With DFT-LDA, we obtain for GeSnO2 (P4mm, No. 99) a volume of 14.9 Å³/atom.
With HSE06@PBE, we obtain for GaAlN2 (P3m1) (+2.4% biaxial strain in the (0001) plane, other dimensions held) a calculated smallest direct gap of 3.536 eV.
With DFT (PBE), we obtain for W2MoO9 (P-3m1, No. 164) (biaxially strained by +3% in the (0001) plane, cell otherwise fixed) (remark: doubtful) an energy relative to the unstrained cell of 35.17 meV/atom.
Calculations on CaZrCo10 (P6/mmm, No. 191) with rev-vdW-DF2 yield a density of states within about 0.4 eV of the Fermi level of 1.458 states/eV per atom, a spin polarisation near the Fermi level of -62.20 % and a largest spin moment on one atom of 1.558 μB.